Computed values

diamond-cubic Ge [Fd-3m], Pt on Ge's site, at the measured lattice, charge -1, spin 1/2, about Cs symmetry
functional: hybrid DFT (HSE06)
remark: sensitive to the k-mesh
spin population summed over all Ge atoms: 0.75 electrons
spin population summed over all Pt atoms: 0.25 electrons

baddeleyite-type HfO2, defect pair of carbon at the oxygen position and niobium at the hafnium position, charge -2, spin 1/2, on the O site with 4 Hf at a mean 2.20 Å, about C1 symmetry, nucleus: Hf with 6 O at 2.08 to 2.29 Å and 1 C at 2.17 Å, 3.88 Å from the atom with the most spin
functional: r2SCAN on HSE06 geometries
atomic spin population (Voronoi partitioning): 0.019 electrons

unsupported ultrathin film of rutile-phase GeO2 (P42/mnm) consisting of 6 cation planes parallel to (101), 2×1 slab model with a 46 Å² cross section, 2 HF added to each of its two faces
functional: LDA on r2SCAN+rVV10 geometries
remark: not checked against measurements
surface energy (mean of both faces, relative to the crystal and free HF at 0 K): 0.37 J m-2
energy relative to bulk rutile (P42/mnm) and isolated HF at 0 K: 89.3 meV per cation
ΔE_ads per HF vs. the bare slab (exothermic if negative): -2.274 eV

Ni_1 on Au(100)
functional: RPBE
remark: the same calculation in r2SCAN+rVV10 missed its lab check on barriers
lowest-barrier direction's hop activation energy: 0.940 eV
Ea (exchange mechanism, adatom with surface atom): 0.121 eV

hexafluoroacetylacetone (enol) adsorbed on fluorinated bixbyite Y2O3(111), with 3.1 bridging F per nm², not dissociated, surface concentration 0.52E14 cm-2
functional: r2SCAN+rVV10
remark: at best metastable, as a reacted form is lower in r2SCAN+rVV10
largest change in C–F bond distance upon adsorption: 0.060 angstrom

Ru [P63/mmc], Mn_Ru-O_i pair, supercell size: 96 sites
functional: DFT (r2SCAN)
remark: not checked against measurements; the functionals find different magnetic states; only an order of magnitude, with no vibrational entropy
log₁₀ Keq for the pairing reaction X + Y ⇌ XY at 100 °C (dilute limit, concentrations normalized per host atom): 12.3
log₁₀ Keq for the pairing reaction X + Y ⇌ XY at 400 °C (dilute limit, concentrations normalized per host atom): 6.8

cubic diamond (C), substitutional gold atom, charge -1, spin 1, about C3v symmetry, nucleus: C with 4 C at 1.50 to 1.57 Å, 2.57 Å from the atom with the most spin, mean of 6 alike
functional: hybrid DFT (HSE06)
smallest-magnitude principal value of the ¹³C hyperfine tensor: -5.46 MHz
intermediate-magnitude principal value of the ¹³C hyperfine tensor: -6.35 MHz
¹³C hyperfine principal value Azz (largest in magnitude): -7.39 MHz
core polarisation term of the ¹³C isotropic HFCC: 0.90 MHz

pristine (10-10) surface of wurtzite ZnO, ordered monolayer of the thiol C11H24OS (R-SH → RS* + H*, R = 11-hydroxyundecyl, H* on a surface anion), molecules packed at 4.47 per nm², 3 to a cell
functional: BEEF-vdW on rev-vdW-DF2 geometries
remark: not checked against measurements
energy of reaction per attached molecule starting from the unfunctionalised substrate and the gas (negative if downhill): -2.23 eV

Mo3Al [Pm-3n], Cu on Mo's site
functional: PBEsol on r2SCAN geometries
remark: not checked against measurements
heat of solution of copper (references: bulk Cu and bulk Mo): 1.78 eV

4H-SiC [P63mc], defect pair of germanium at the silicon position and a missing carbon atom, 4H polytype, charge -2, on the C site with 4 Si at 1.89 Å and the Si site with 4 C at 1.89 to 1.90 Å, atom: Ge with 3 C at 2.00 to 2.04 Å and 1 Si at 2.55 Å, part of the defect
functional: PBEsol ΔSCF on r2SCAN geometries
remark: such values missed their lab check
Ge 2p core-level binding energy shift relative to substitutional Ge on the Si site in charge state 0: -1.68 eV

clean titanium (0001) surface, ordered monolayer of the carboxylic acid C13H26O2 (R-COOH → RCOO* + ½ H2, R = dodecyl)
functional: r2SCAN+rVV10 on rev-vdW-DF2 geometries
remark: not checked against measurements; r2SCAN+rVV10's magnetism here may be an artefact; a small difference, which magnifies errors; at one density or more, a carboxylate has bent over, and binds through its carbon too; at one density or more, without spin, though the layer may be magnetic
differential reaction energy per molecule from 3.85 to 4.49 molecules/nm² (negative = favorable): -6.4 eV
differential reaction energy per molecule from 4.49 to 5.39 molecules/nm² (negative = favorable): -4.1 eV

H:Si0.5Ge0.5(100)-2×1 with one terminal H on each of the two atoms of every dimer, recoil ejection of GeH from the surface, kick 50° from the outward normal at a random open azimuth to the group GeH as a whole, which has 2 Ge-Ge and 1 Ge-Si bonds to the surface and whose Ge lies 1.45 Å below the highest atom, 1.22 nm² cell at 0 K, one trajectory after a recoil of 9.039 eV
functional: r2SCAN molecular dynamics
upward displacement of the GeH after 205.89 fs: 3.50 angstrom
upward displacement of the GeH after 269.44 fs: 4.00 angstrom
upward displacement of the GeH after 344.25 fs: 4.51 angstrom

bare Ir(111) surface, C atom (in a molecule with no bond to the surface; bonded to 3 H and C; one of 4 alike) of intact adsorbed SiH3(NiPr2), surface coverage 0.98 nm⁻²
functional: PBEsol ΔSCF on r2SCAN+rVV10 geometries
remark: its lab check passed, but had no case like this; at best metastable, as a reacted form is lower
C 1s BE (vs. EF, one-point calibration to experiment): 283.48 eV

bare W(100), recoil ejection of W from the surface, kick 25° from the outward normal at a random open azimuth to the W atom, which has 9 W-W bonds to the surface and is outermost, 0.80 nm² cell at 0 K, one trajectory after a recoil of 13.4 eV
functional: r2SCAN molecular dynamics
potential energy change at 153.09 fs: 7.31 eV
potential energy change at 194.86 fs: 8.04 eV
potential energy change at 251.62 fs: 8.34 eV
potential energy change at 319.02 fs: 8.25 eV

GaP, defect pair of a missing gallium atom and hydrogen at an interstitial site, charge 0, spin 1, about C3v symmetry, nucleus: Ga with 4 P at 2.36 Å, 4.6 Å from the atom with the most spin, mean of 3 alike
functional: hybrid DFT (HSE06)
atomic spin population (Voronoi partitioning): -0.001 electrons
s-orbital spin population in the atom's PAW sphere: -0.001 electrons
local p-channel spin population (PAW-sphere projection): -0.002 electrons
d-projected spin magnetization within the atom's PAW sphere: 0.001 electrons

reaction Al(CH3CH(CH2)CH3)3I* → Al(CH3CH(CH2)CH3)2I* + CH3CH(CH2)CH3* on Al/Cu-terminated η2-CuAl(001) (axes b < c < a)
functional: rev-vdW-DF2
remark: this method puts whole depositions too far uphill
reaction energy for separately adsorbed reactants and products: -0.86 eV

α-cristobalite SiO2(101) with 4.9 single silanols per nm², band of the O-H stretch of OH bonded to Si (one mode per cell) at the reacting site after the step O-H* + HfCp2Cl2 → O-Hf(C5H5)2Cl* + HCl, 1.6 nm² cell
functional: r2SCAN+rVV10
remark: such values missed their lab check in r2SCAN+rVV10; the product may have lower forms
ν̃_harm: 3811 cm⁻¹
fundamental frequency in the Morse oscillator model: 3626 cm⁻¹
harmonic frequency with H replaced by D: 2775 cm⁻¹

a-Ru48Ta12C40, rapidly cooled from the liquid state
functional: r2SCAN on PBEsol geometries
remark: some light atoms bonded to each other; a learned potential made the glass
approximate Ru contribution to the projected density of states at the Fermi level: 83 %
approximate Ta contribution to the projected density of states at the Fermi level: 11 %
approximate C contribution to the projected density of states at the Fermi level: 6 %

surface obtained by adding 9.1 Cl atoms per nm² to bare Cu(111), recoil ejection of CuCl from the surface, outward kick normal to the surface on all of CuCl including shared ligands, 9 Cu-Cu, 2 Cu-Cl, 2 Cl-Cu bonds to the surface, Cu 1.60 Å below the highest atom, A = 0.66 nm², T = 0 K
functional: r2SCAN molecular dynamics
remark: this method missed its lab check on differences between elements' cohesive energies; it probably has to squeeze past another atom; the threshold for a recoil of one of its atoms alone could be quite different
recoil energy at the ejection threshold: 5.16 eV
threshold recoil energy normalized to the frozen-atom removal energy: 1.23

wet-etch step in which H3PO4 in water breaks the Ga-O bond of the Ga2O3 cluster model GaCl2(H2O)-OGa(OH)2(H2O), 3 additional explicit water molecules, 1 M etchant, pathway in which the metal first binds the incoming group
functional: PBE0-D3(BJ)/SMD//B3LYP-D4
remark: this method missed its lab check; includes the metal's uptake of water; the metal may hold too few waters; forms with a further bridge, which can be much lower, were left out
G_rel of the reactant complex (RC) at 25 °C, with the infinitely separated reactants set to zero: -8.7 kJ mol⁻¹
ΔG of TS1 for Ga-O bond formation at 25 °C with respect to the separate reactants: 9.3 kJ mol⁻¹
ΔG(isolated reactants → transition state 2) for cleavage of the Ga–O bond at 25 °C: -1.4 kJ mol⁻¹
G_rel of the product complex (25 °C, reference: infinitely separated reactants): -29.3 kJ mol⁻¹

monoclinic Ga2O3, defect pair of calcium at the gallium position and silicon at the gallium position, charge +1, spin 1/2, on the Ga site with 4 O at a mean 1.84 Å and the Ga site with 6 O at a mean 2.00 Å, about C1 symmetry, nucleus: Si with 4 O at 1.62 to 1.66 Å, part of the defect, 4.82 Å from the atom with the most spin
functional: PBEsol on HSE06 geometries
remark: the isotropic part lacks core polarization
²⁹Si Fermi contact term: 0.01 MHz
anisotropic part b of the silicon-29 hyperfine interaction (where A∥ = a + 2b): -0.09 MHz

interstitial O atom in the vicinity of the a-Al2O3/a-SiO2 interface, 2.7 Å deep in the a-Al2O3 layer measured from interface 1, with bonds to 1 Al and 1 Si when charged 0, and to 3 Al when charged -2
functional: hybrid DFT (HSE06)
remark: one site in one model; its depth differs with its charge
spin-only total magnetic moment of the supercell, charge state -1: 1 μB
shortest bond distance from the O atom, to a neighbouring Si, charge state -1: 1.593 angstrom
IAO charge of the O atom, charge state -1: -0.85 e
highest Hirshfeld atomic spin density, on O, q = -1: 0.69 μB

amorphous oxide of In and Ga in the atomic ratio 2:1, O atom (bonded to 3 In and 1 Ga; 3.69 Å from the defect) at interstitial H (charge -1; as H on metal; nearest metals In at 1.7 Å, Ga at 2.6 Å, In at 2.8 Å, In at 3.0 Å and In at 3.4 Å)
functional: HSE06 on r2SCAN geometries
remark: such values missed their lab check; a learned potential made the glass; usually not the lowest form at this charge; includes a lasting rearrangement of the glass
C_Q (e²qQ/h) of ¹⁷O: -3.03 MHz

first TS of aqueous H2O2-mediated Zn-S bond oxidation in the ZnS model cluster Zn(OH)(H2O)2-SH, 3 further explicit waters, etchant at 1 mol/L, multistep oxidation; at this point: Zn-O forms and H transfer
functional: B3LYP-D4/C-PCM
Zn–S(leaving group) distance: 2.281 angstrom
modulus of the imaginary frequency ωi: 168 cm⁻¹
Zn-O distance (forming bond): 2.364 angstrom
angle between the forming bond and the leaving-group bond: 95 deg

the aqueous equilibrium [Rh(H2O)6]³⁺ + C3H4N2 ⇌ [Rh(C3H4N2)(H2O)5]³⁺ + H2O, ligand, in any protonation state: pyrazole
functional: ωB97M-V/SMD//B3LYP-D4 with 12 explicit outer waters
remark: this method missed its lab check; the method's mean absolute error on like measurements is 2.5 log units
binding constant expressed as log10 K at 25 °C: 11.0
ΔrG⦵(25 °C): -62.5 kJ mol⁻¹

a-WO3, reaction W-O + HF → W-F + H-O of one molecule with one W-O bond, bond with min. ETS among those tested
functional: PBE0-D3(BJ) on r2SCAN+rVV10 geometries
remark: barely checked against measurements; a learned potential made the glass; its cells are open ones, with large voids; probably about 0.2 eV too low, to judge by coupled cluster on molecules; the search is unsure in glasses with a metal; the molecule may have easier ways to react; the attacked bond doesn't fully break; a higher saddle may lie on the way
reaction barrier measured from the molecule's most stable state beside the bond: 0.00 eV

clean rutile TiO2(110) surface, surface O atom (bonded to 2 Ti, and to Si of the adsorbate; 0.1 Å above the adsorbate-free surface's top heavy atom) beside the adsorbed product of the step SiH3(NiPr2) → SiH3* + NiPr2*, surface coverage 0.87 nm⁻²
functional: PBEsol ΔSCF on r2SCAN+rVV10 geometries
remark: its lab check passed, but had no case like this; the product may have lower forms
EB(O 1s) (adsorbate-free surface E_vac = 0, calibrated to one experimental line): 536.81 eV
O 1s core-level shift with respect to the substrate line: 0.69 eV

Si-C bond rupture in the Si(OH)3-CF3 model cluster by OH⁻(aq), representing a pristine or plasma-processed low-k film, explicit solvation by 3 further H2O, 1 mol dm⁻³ etchant, by an associative mechanism
functional: PBE0-D3(BJ)/SMD//B3LYP-D4
remark: this method missed its lab check
Gibbs free energy barrier at 25 °C (largest rise from the reactants or any preceding minimum): 54.0 kJ mol⁻¹
log10 of the reaction rate per bond in 1/s from the Eyring equation at 25 °C with 1 M etchant: 3.3

GaAl7N8 [Cm], cerium at the aluminum position, chemically ordered alloy, 4b site, 4 N neighbors, mean bond length 1.89 Å
functional: r2SCAN with HSE06 band edges
remark: not checked against measurements
highest stable charge state: 1 e

GaN(10-10) (clean surface), band of the antisymmetric Ga-N stretch of NH bonded to three Ga (2 modes per cell) at the reacting site after the step H2O(g) → OH* + H* (at two bonded surface atoms (bare Ga and bare N)), A_cell = 1.3 nm²
functional: rev-vdW-DF2
remark: the product may have lower forms; less sure, as it couples to atoms that were held
intensity-weighted harmonic frequency ΣI_iω_i/ΣI_i: 572 cm⁻¹

interstitial O near the interfaces of the Hf0.5Zr0.5O2/SiO2 stack on Si(001), interface 1: SiO2/top Si(001) face, depth into amorphous SiO2: 0.9 Å, bonded neighbors: 2 Si (charge +1), 2 Si (charge -2)
functional: hybrid DFT (HSE06)
remark: one site in one model; shallow levels aren't counted; the defect moves or rebonds away from this site; its depth differs with its charge
stable charge state throughout the Si band gap: -2 e

hydrogen transfer from cyclo[CH2CH2CH2CH2CH]* to the mixed Si–Ti-terminated C54-TiSi2(131) surface (axes a < b < c), giving cyclo[CH2CH2CH2CHCH]* + H*
functional: harmonic transition-state theory on r2SCAN+rVV10//rev-vdW-DF2
remark: the same calculation in rev-vdW-DF2 missed its lab check on barriers
log10(kf/s⁻¹) at 200 °C: 6.8
log10(kf/s⁻¹) at 300 °C: 8.2
log10(kf/s⁻¹) at 400 °C: 9.1
log10 of the reverse reaction rate per site in s⁻¹ at unit coverages and 300 °C: 9.4